Compound, Case, Functional, Remark, Result
amorphous SiO2 with 4.1 OH per nm², "tricarbonyl(trimethylenemethane)ruthenium adsorbed on a full inhibitor layer of octylphosphonic acid (bound by OctPO3H2 + OH* → PC8H18O3* + H2O; 4.1 per nm²), 1.45 nm² cell", transition-state theory on r²SCAN+rVV10, not checked against measurements; one patch of a glass that a learned potential made; the slab has a lower form; with estimated vibrations, Arrhenius parameter Ea of molecular desorption at 250 °C 0.47 eV; log10(ν_des / s⁻¹) for desorption of the intact molecule at 250 °C 17.6; log10 of the molecular desorption rate constant in s⁻¹ at 150 °C 11.9; log10 of the molecular desorption rate constant in s⁻¹ at 250 °C 13.0
amorphous HfO2 surface with an OH density of 6.7 nm⁻², "reaction [C6H4FN]H* + Hf(NMe2)4 → [C6H4FN]Hf(NMe2)3* + HNMe2 (Hf(NMe2)4 = tetrakis(dimethylamido)hafnium) at a full inhibitor layer of FC6H4NH2 (bound by FC6H4NH2 + OH* → C6H5NF* + H2O; 3.3 per nm²), less one molecule per cell,, 10 Pa gas pressure, 1.19 nm² cell", transition-state theory on HSE06-D3(BJ)//r²SCAN+rVV10, not checked against measurements; one patch of a glass that a learned potential made; other bonds change too; with estimated vibrations, "log10 of the site-normalised net rate (s⁻¹) at 150 °C, parallel reactions not considered -3.7; log10 of the site-normalised net rate (s⁻¹) at 250 °C, parallel reactions not considered -4.1; log10 of the site-normalised net rate (s⁻¹) at 350 °C, parallel reactions not considered -4.4"
bare TiN(100), "reaction [C8H17O3P]H* + MoO2Cl2 → [C8H17O3P]MoOCl2(OH)* at a full inhibitor layer of octylphosphonic acid (bound by OctPO3H2 → PC8H18O3* + ½ H2; 5.0 per nm²), 1.78 nm² cell, gas at 10 Pa", transition-state theory on r²SCAN+rVV10, "not checked against measurements; from a constrained structure, not a true saddle; the top may be a constrained point on the way into the layer; the top may be too high; with estimated vibrations", "Arrhenius activation energy referenced to the adsorbed state at 400 °C 0.24 eV; log₁₀ of the Arrhenius prefactor for the surface reaction starting from the adsorbed state, in s⁻¹, at 400 °C 12.0; log k (base 10, k in s⁻¹) for the surface reaction from the adsorbed state at 400 °C 10.1; log10(k_rev/s⁻¹) at 400 °C 0.5; log10 of the gross forward rate per site in s⁻¹ at 400 °C, not corrected for the reverse reaction 1.1"
"O-precovered W(110) (θ = 0.5 ML, threefold hollows, 2×1 structure)", "HfCl4 adsorbed on a full inhibitor layer of butanethiol (bound by BuSH → C4H9S* + ½ H2; 5.3 per nm²), 10 Pa gas pressure, 1.70 nm² cell", transition-state theory on r²SCAN+rVV10, not checked against measurements; with estimated vibrations, "lg θeq for molecular adsorption at 250 °C, with no reactions considered -9.5"
pristine Cu(100), "reaction HfCl4 → HfCl3* + Cl* at a full inhibitor layer of butanethiol (bound by BuSH → C4H9S* + ½ H2; 5.9 per nm²), 1.01 nm² of surface per supercell", r²SCAN+rVV10, "an inhibitor lifts off the surface, over an unknown barrier; includes a rearrangement of the surface; the inhibitors move aside, over an unknown barrier", Bader partial charge on the reacting Cu atom in the transition-state structure 0.17 e; Bader partial charge on the reacting Hf atom in the transition-state structure 2.33 e; Bader partial charge on the reacting Cl atom in the transition-state structure -0.62 e
pristine Ru(0001), "reaction HfI4 → HfI3* + I* at a full inhibitor layer of bis(dimethylamino)dimethylsilane (bound by SiMe2(NMe2)2 → SiC6H17N2* + ½ H2; 1.9 per nm²), less one molecule per cell,, 1.57 nm² of surface per supercell", rev-vdW-DF2//r²SCAN+rVV10, not checked against measurements, energy change of reaction from isolated reactants to adsorbed products -3.93 eV